Calculated properties

Compound & Space group & System & Functional & Remark & Result \\
\hline
the reaction Sc(N(CH3)2)3* → Sc(N(CH3)2)2* + N(CH3)2* on Al/Sc-terminated Al3Sc(111) precovered with 5.4 C2H5 per nm² & - & 2.03 nm² cell & harmonic transition-state theory on RPBE//rev-vdW-DF2 & the layer rearranges into a higher form than its reference, and a lower one may exist; may be too fast, as any rise to the separated fragments isn't counted & log10 of the reaction probability per collision from the gas (300 °C, if the layer doesn't block it) -36.0 \\
amorphous 1:3:6 indium-gallium-zinc oxide & - & O atom (bonded to 1 Ga and 3 Zn; 3.85 Å from the defect) at an O vacancy (charge +2; the missing O was bonded to 1 Ga and 2 Zn; nearest metals Zn at 2.3 Å, Zn at 2.4 Å, Zn at 2.9 Å, Ga at 3.0 Å and Ga at 3.1 Å) & LAK on r2SCAN geometries & such values missed their lab check; a learned potential made the glass; includes a lasting rearrangement of the glass & quadrupole coupling C_Q of ¹⁷O -2.66 MHz \\
amorphous In-Ga oxide (In:Ga = 1:1) & - & Ga atom (bonded to 4 O; 2.53 Å from the defect) at an O vacancy with one H 2.1 Å away (charge -1; as H on metal; the missing O was bonded to 1 In and 2 Ga; the metals nearest to the vacant site are Ga at 1.4 Å, In at 1.7 Å, Ga at 2.5 Å, Ga at 3.4 Å and Ga at 3.4 Å) & r²SCAN & not checked against measurements; a learned potential made the glass; the structure isn't a minimum in HSE06; metals trap two of the electrons, and in HSE06 such forms are almost never as stable as charge +1; without the cell's charged background, about 0.2 eV higher per unit of positive charge; with the core hole its sign may differ & initial-state Ga 1s binding-energy shift (relative to its element's mean in the defect-free film) -0.01 eV; initial-state Ga 1s binding-energy shift (relative to the same atom without the defect) -0.02 eV \\
amorphous Ru60Al15O25 & - & melt-quenched & LDA on PBEsol geometries & its elements have begun to separate, so it may depend on the cell's size; a learned potential made the glass & density of states at the Fermi level 0.66 states/(eV atom) \\
an adlayer of EtCp on Ir(100) & - & 1.19 nm² cell & rev-vdW-DF2 & - & work function (3.4 per nm²) 3.61 eV; mean Bader charge per adsorbate (3.4 per nm²) -0.34 e \\
Si vacancy defect near the (001) Si/HfO2 interface & - & 8.5 Å into the Si from interface 2, the lower (001) face of Si against HfO2, at a site bonded to 4 Si & r²SCAN & one site in one model; a nearby site is lower; a lower state of another sort isn't counted; the same calculation in HSE06 missed its lab check & transition level above valence band of Si (+1/0) 0.03 eV \\
sphalerite (zinc sulphide) & - & defect pair of a vacancy on the Zn sublattice and an interstitial H atom, charge -1, C3v symmetry, local vibrational mode: the 2nd highest of 3, a bend or wag of H across its bond to S, 2-fold degenerate & r²SCAN & - & harmonic wavenumber 571 cm-1; harmonic wavenumber (64-site cell, one k-point) 577 cm-1; harmonic wavenumber (D in place of the defect's H) 422 cm-1 \\
clean Au(111) & - & ordered monolayer of the amine C12H27N (R-NH2 → RNH2*, R = dodecyl), packing density 5.49 molecules/nm², 2 per supercell & optB88-vdW on rev-vdW-DF2 geometries & this kind of calculation missed its lab check; such changes were mostly too negative; noisy by about 0.05 eV; without the herringbone reconstruction; not every molecule is bonded to the surface & change in work function on coating -2.12 eV \\
reaction Ni(dmap)* → Ni* + dmap* on Al-terminated NiAl(100) & - & dmap: 1-dimethylamino-2-propoxide & RPBE//rev-vdW-DF2 & - & activation barrier from the adsorbed reactant 0.61 eV \\
extra Ni atom on the surface of free-standing pentagonal monolayer PdS2 & - & - & HSE06 & depends on the cell's size; not checked against measurements & binding energy of the free neutral atom to the sheet (positive if bound) 2.58 eV \\
polar Pca2₁ Hf0.5Zr0.5O2 with cation-site Sc and anion-site Cl fractions of 6.25% and 3.12% respectively & - & fully relaxed, single Hf15Zr15Sc2O62Cl2 SQS & r2SCAN+rVV10 & not checked against measurements & mean optical permittivity 4.93 \\
wurtzite aluminum nitride & P63mc & defect pair of Ca replacing Al and an interstitial H atom, charge 0, atom: N with 3 Al at 1.83 to 1.84 Å and 1 Ca at 2.19 Å, 2.2 Å from the defect & PBEsol ΔSCF on r2SCAN geometries & such values missed their lab check & core-level N 1s binding-energy shift (relative to the perfect crystal) -0.93 eV \\
hydroxyl-terminated beta-Ga2O3 (010) surface carrying 5.8 OH/nm² at terminal sites and 5.8 OH/nm² at bridging sites & - & C atom (in C3H9Si; bonded to 3 H and Si; one of 3 alike) of reacted SiMe3Cl (split into C3H9Si (on O) and Cl (on Ga)), 0.73 nm⁻² coverage & HSE06 ΔSCF on r2SCAN+rVV10 geometries & its lab check passed, but had no case like this; other products may be lower & core-level C 1s binding energy (from the vacuum level of the adsorbate-free surface, calibrated to one measured line) 289.44 eV \\
cubic tungsten (W) & Im-3m & Rh impurity & r²SCAN & this method missed its lab check on differences between solutes & equilibrium activation energy of diffusion by vacancies, from its most stable site 4.82 eV \\
aqueous conversion of [Co(C3H4N2)2(OH)(H2O)3]⁺ (octahedral, quartet, ligand bound by 2 ring N, protonated at ring N ×2) to [Co(C3H4N2)2(OH)(H2O)2]⁺ (trigonal bipyramidal, quartet, ligand bound by 2 ring N, protonated at ring N ×2) & - & balanced by liquid water; ligand, in any protonation state: pyrazole & LC-ωPBE-D3(BJ)/SMD//B3LYP-D4 with no outer waters & not checked against measurements & standard Gibbs energy change at 25 °C -9.1 kJ/mol \\
orthorhombic rhodium silicide (RhSi) & Pnma & interstitial I atom, lowest-energy site, I kicks out Si and occupies its site, I coordinated by 6 Rh and 4 Si, host Si displaced off-lattice, I referenced to HI with H2 as by-product & r²SCAN & not checked against measurements; the lowest interstitial has a host atom off its site, which may take a high barrier to reach; the small cell strains the interstitial, raising its energy & solution energy (without zero-point energy) 6.04 eV; solution energy (with zero-point energy) 6.06 eV \\
ZrCl4 on a fluorinated bixbyite Y2O3(111) slab with 9.3 surface F per nm² & - & not dissociated, surface concentration 0.52E14 cm-2 & r2SCAN+rVV10 & one of several forms of this termination & net Bader charge on the adsorbate -0.26 e; vacuum level shift on adsorption 0.80 eV \\
amorphous indium-zinc oxide (1:5 In:Zn) & - & Zn atom (neighbours O at 1.95, 1.95, 1.98 and 2.17 Å; nearest metal Zn at 2.86 Å; 2.96 Å from the defect) at interstitial H (charge +1; as a hydroxyl; nearest metals Zn at 2.4 Å, Zn at 2.5 Å, Zn at 2.5 Å, Zn at 2.6 Å and In at 2.7 Å) & r2SCAN ΔSCF & not checked against measurements; a learned potential made the glass; without the cell's charged background, about 0.2 eV higher per unit of positive charge & core-level Zn 2p binding-energy shift (relative to its element's mean in the defect-free film) -0.09 eV \\
one Na atom on free-standing pristine monolayer WSe2 in the 1H phase, under 6% biaxial tension & - & adsorption minimum, periodically repeated 81-atom sheet & HSE06+rVV10 on r2SCAN+rVV10 geometries & the spin state depends on the k-mesh & highest filled level relative to the vacuum (on the atom's side) -4.17 eV; lowest empty level relative to the vacuum (on the atom's side) -3.89 eV \\
stepped Rh(211) with one Rh atom at a depth of 4.5 Å replaced by Sc & - & - & BEEF-vdW on rescaled rev-vdW-DF2 geometries & the same calculation in rev-vdW-DF2 missed its lab check on pure metals & substitution energy (Sc taken from solid Sc, Rh returned to solid Rh) -1.97 eV \\
bare (111) surface of cubic bixbyite In2O3 & - & surface O atom (bonded to N of the adsorbate; 1.7 Å above the adsorbate-free surface's top heavy atom) beside reacted NF3 (split into NO (with O from the slab, on O) and 3 × F (on In)), 0.56 nm⁻² coverage & r2SCAN on r2SCAN+rVV10 geometries & other products may be lower & Bader charge of O (ground state) -0.52 e \\
H-passivated 4H-SiC(0001) surface with bilayer steps & - & reaction AlCH3(g) + H* → AlH(CH3)* (insertion in a surface bond) at a surface C atom at a step's edge, 2.62 nm² supercell & transition-state theory on ωB97M-V//r2SCAN+rVV10 & not checked against measurements; a barrierless path may exist & log10 of the rate of crossing the barrier in s⁻¹ (from the gas at 1 Torr, per free site, 1100 °C) -1.7; log10 of the rate of crossing the barrier in s⁻¹ (from the gas at 1 Torr, per free site, 1350 °C) -0.8; log10 of the rate of crossing the barrier in s⁻¹ (from the gas at 1 Torr, per free site, 1600 °C) -0.1 \\
α-germanium & - & C–vacancy pair, at the measured lattice, charge -3, spin 1/2, about Cs symmetry, nucleus: Ge with 4 Ge at 2.45 to 2.46 Å, 5.81 Å from the atom with the most spin & PBEsol on HSE06 geometries & - & net spin on the atom (in its Voronoi cell) 0.009 electrons \\
third transition state in the aqueous cleavage of the Ge-Ge bond of Ge(GeH3)(OH)2-GeH3 (a cluster model of germanium) by F⁻ & - & no further explicit waters, etchant at 1 mol/L, associative path; at this point: H transfer & B3LYP-D4/C-PCM & - & Ge-Ge distance (bond to the leaving group) 4.081 Å; magnitude of the imaginary frequency 1371 cm-1 \\
Al2O3-covered Si(001) & - & O atom (bonded to 3 Al at 1.77 to 1.94 Å; 5.1 Å from the defect's centre; 2.7 Å into the amorphous Al2O3 from the interface) at an O vacancy (charge 0; 4.3 Å into the amorphous Al2O3 from the interface) in a stack & HSE06 ΔSCF & atoms' shifts narrowly missed their lab check; one small model of the interface & core-level O 1s binding-energy shift (relative to the mean line inside the amorphous Al2O3 without the defect) -0.40 eV \\
gaseous GeH3(tBu) & - & name: (tert-butyl)germane & binary-encounter-Bethe (BEB) theory on G0W0 levels//ωB97X-D3(BJ) & not checked against measurements & electron energy at the peak of the ionization cross section 68 eV \\
amorphous In-Ga-Zn oxide (In:Ga:Zn = 1:1:4) & - & O atom (bonded to 1 In, 1 Ga and 2 Zn at 1.88 to 2.24 Å), defect-free, quenched sample 5 & r2SCAN with semicore states & such values missed their lab check; a learned potential made the glass & quadrupole coupling C_Q of ¹⁷O 2.89 MHz \\
HfH(cyclo[CCHCHCHCH])CpCl adsorbed on Hf/N-terminated HfN(100) & - & - & rev-vdW-DF2 & - & shortest bond from adsorbate Hf to surface N 2.21 Å; shortest bond from adsorbate Hf to surface Hf 3.17 Å; shortest bond from adsorbate C to surface Hf 2.35 Å; shortest bond from adsorbate Cl to surface Hf 2.56 Å; shortest bond from adsorbate H to surface Hf 1.99 Å; longest Hf-C bond length within the adsorbate 2.55 Å \\
cubic cobalt monosilicide (CoSi) & P213 & free-standing [111] NW (diameter 1.32 nm), wire stoichiometry Co49Si49, 98 atoms in the 1D unit cell & RPBE on rescaled r2SCAN geometries & this method missed its lab check on elements' work functions & work function 4.50 eV \\
Ge atom inserted into amorphous SiBCN containing 8% H & - & charge q = +2, E_F − E_VBM = E_g/2, mean of the per-cell minimum-energy sites & HSE06 on r2SCAN geometries & not checked against measurements; the glass is a bond-switching model; the guest binds to a flaw of the glass in some cells; the glass settled further in some cells & solution energy (against a free Ge atom) -3.01 eV \\
monoclinic YAl3N4 & Cm & interstitial O atom, ordered alloy, chemical potentials referenced to the elemental phases & rev-vdW-DF2 with HSE06 band edges & a lower state may be missing; not checked against measurements & formation energy with Fermi level in mid gap -1.19 eV; most stable charge with Fermi level in mid gap 0.00 e \\
HZO (HfZrO4) & Pc & defect pair of Mg replacing Hf and Ta replacing Hf, polar orthorhombic phase, Hf and Zr in alternate (001) planes, charge -2, spin 1/2, about C1 symmetry, nucleus: Ta with 7 O at 2.01 to 2.31 Å, part of the defect and with the most spin & HSE06 & transition-metal guests' couplings missed their lab check; the orbital term is left out, and may be large; the isotropic part lacks core polarization; in a test radical the isotropic part was over 25% off the all-electron value & axial ¹⁸¹Ta hyperfine coupling b (A∥ = a + 2b) -75.3 MHz \\